Crystal & Space group & System & Functional & Remark & Result \\
\hline
PtPdSi & P4/nmm & substitutional Ga impurity at the Si site, 1 out of 8 & r2SCAN & - & substitution energy -0.15 eV \\
Fe8Ni2In3Ga & Pm & - & PBEsol & - & formation energy 0.01 eV per atom \\
FeCo3Ni2 & P3m1 & (11-20) face, 3.7 Å thick film & HSE06 & - & magnetic moment 1.79 μB per atom \\
PbCdZn6Se8 & P-42m & neutral vacant Se site (4-fold site), 32-atom host supercell & BEEF-vdW & - & calculated widest gap near the Fermi level 0.548 eV; calculated gap between filled and empty levels 0.548 eV \\
Sc2Pd2Sn & R-3m & (0001) face, 4.9 Å thick film & MACE-MPA-0 (machine-learned potential) & - & surface energy 1.11 J/m² \\
NbWMo2Se8 & Imm2 & neutral vacant Se site (site 3 of 4), 24-atom host supercell & rVV10 & - & density of states within about 0.4 eV of the Fermi level 0.415 states/eV per atom \\
Hf2MoO6 & C2/m & substitutional vanadium impurity at the Hf site, doped with 12.5% vanadium & HISS & doubtful: the cells may differ in a second way, such as a distortion that only some of them made, so their differences needn't come from the stated change & calculated widest gap near the Fermi level 2.325 eV; calculated gap between filled and empty levels 2.325 eV \\
K5LiSb2 & R-3m & (10-10) surface, 5.1 Å film & optB88-vdW & - & electron affinity 0.96 eV \\
FrNa2SbS4 & I-42m & neutral vacant Sb site, 32-atom host supercell, chemical potentials taken from the elemental phases & r2SCAN & - & formation energy 4.46 eV \\
GeSiN2O & Cc & - & MS1 & - & calculated band gap 4.46 eV \\
Ta3WRu2 & P4/mmm & neutral Ru-on-Ta antisite (14-fold site), 24-atom cell & HSE06 & - & density of states within about 0.4 eV of the Fermi level 0.464 states/eV per atom \\
KNaCu2Te2 & P-3m1 & substitutional Bi impurity at the Te site, 1 out of 8 & r²SCAN+rVV10 & doubtful: the moment doesn't fit the electron count, so bands are partly filled on this k-mesh & net spin moment of the cell 0.555 μB; largest spin moment on one atom 0.050 μB \\
Ag4Zn2Al & Cmmm & substitutional Sn impurity at the Al site, 1 out of 4 & PET-OMAD-S (machine-learned potential) & - & substitution energy 0.38 eV \\
MoP2 & Cmc21 & substitutional Y impurity at the Mo site, 1 out of 12 & r²SCAN+SOC & - & density of states within about 0.4 eV of the Fermi level 0.236 states/eV per atom \\
AgGaSe2O8 & C2/m & neutral Ag antisite on the Ga site, 48-atom host supercell & LDA & doubtful: the moment doesn't fit the electron count, so bands are partly filled on this k-mesh & calculated widest gap near the Fermi level 0.967 eV; calculated gap between filled and empty levels 0.000 eV \\
Hf5NbIn2 & C2/m & substitutional Sn impurity at the In site, 1 out of 8 & r2SCAN & - & density of states within about 0.4 eV of the Fermi level 0.799 states/eV per atom \\
BaZn2AlSn & I4mm & (100) face, 11.5 Å thick film & r²SCAN+D3(BJ)+SOC & - & work function 3.52 eV \\
BaLa3In2 & Pmc21 & substitutional Sn impurity at the In site (10-fold site), 1 out of 8 & MS-PBEl & doubtful: it includes the strain energy of another functional's geometry & substitution energy -0.68 eV \\
Y2CI2 & P-3m1 & two-dimensional crystal, layer number N = 1 & r²SCAN+D3(BJ) & - & ionization energy 5.35 eV \\
ScNb2B6 & P6/mmm & - & PET-MAD-S 1.6 (machine-learned potential) & - & bulk modulus 198 GPa \\
Ag3Al & C2/m & - & PBEsol & doubtful: it relaxed to a cell whose proportions differ from the given one's by over 8% & formation energy -0.09 eV per atom \\
TiNbCo4Al2 & P-4m2 & - & r2SCAN & - & lattice constant a 3.538 Å; lattice constant c 8.045 Å \\
Li2BaCd2Ge2 & R-3m & (10-11) face, 7.8 Å thick film & r2SCAN & doubtful: the gap is so narrow that the bands may be crossed or inverted & calculated smallest direct gap 0.389 eV \\
PdAu2Sn4 & C2/m & - & MACE-MPA-0 (machine-learned potential) & - & volume 23.9 Å³ per atom \\
TaNb2Co9 & R-3m & - & PBEsol & - & bulk modulus 268 GPa \\
Sc6AlSn & P4/mmm & substitutional Cd impurity at the Sn site, 1 out of 4 & PBEsol & - & substitution energy 1.21 eV \\
La4SnPbO10 & P2/m & - & MACE-MPA-0 (machine-learned potential) & - & formation energy -2.78 eV per atom \\
SnGe2Si4 & Imm2 & neutral Ge antisite on the Sn site (next to 2 Ge and 2 Si), 28-atom host supercell, chemical potentials taken from the elemental phases & vdW-DF2 & doubtful: it includes the strain energy of another functional's geometry & formation energy -0.78 eV \\
AgSbS2 & Pnma & (100) surface, 12.4 Å film & optPBE-vdW & doubtful: it includes the strain energy of another functional's geometry & surface energy 0.43 J/m² \\
Zr5Ru & C2/m & - & PET-OMat-S (machine-learned potential) & - & bulk modulus 100 GPa \\
Sc2BiO & P4/nmm & neutral native O interstitial, 32-atom host supercell, chemical potentials taken from the elemental phases & r²SCAN+D3(BJ)-ATM & - & formation energy -3.72 eV \\
Fe2Co7Al3 & Immm & - & PBEsol & doubtful & density of states within about 0.4 eV of the Fermi level 0.663 states/eV per atom \\